Calculated properties

## F-terminated monoclinic HfO2(001) (7.6 bridging F/nm²), Mo atom (bonded to 6 C) of intact adsorbed Mo(CO)6, surface coverage 0.95 nm⁻²
PBEsol ΔSCF on r2SCAN+rVV10 geometries results
remark: not checked against measurements; one of several forms of this termination; the surface is metastable, as it has a lower form; less sure for a transition metal in a compound
Mo 3d5/2 BE shift from Mo bonded to 6 C in gaseous hexacarbonylmolybdenum: 0.05 eV

## α-cristobalite SiO2(101) surface with 2.4 OSi(CH3)3 and 2.4 OH groups per nm², Mo atom (bonded to 5 Cl, and to O of the surface) of intact adsorbed MoCl5, surface coverage 0.61 nm⁻²
HSE06 ΔSCF on r2SCAN+rVV10 geometries results
remark: not checked against measurements; one of several forms of this termination; less sure, as electrons probably drifted into a level that the hole pulls down; about the mean of a spin-split line; functionals disagree widely; less sure for a transition metal in a compound
Mo 3d5/2 BE shift from Mo bonded to 6 C in gaseous hexacarbonylmolybdenum: 3.20 eV

## distorted cubic TaN(100) without adsorbates, Mo atom (in Cl4MoO; bonded to O and 4 Cl, and to N and 2 Ta of the surface) of reacted MoOCl4 (split into Cl4Mo (on N and Ta) and O (on Ta)), surface coverage 0.65 nm⁻²
PBEsol ΔSCF on r2SCAN+rVV10 geometries results
remark: not checked against measurements; the thin slab distorts; the surface is metastable, as it has a lower form; the slab is probably too thin, so it may be 0.4 eV off; other products may be lower; less sure for a transition metal in a compound
Mo 3d5/2 CLS after adding the surface's pre-adsorption work function (ref. Mo bonded to O and 4 Cl in MoOCl4 gas): -7.59 eV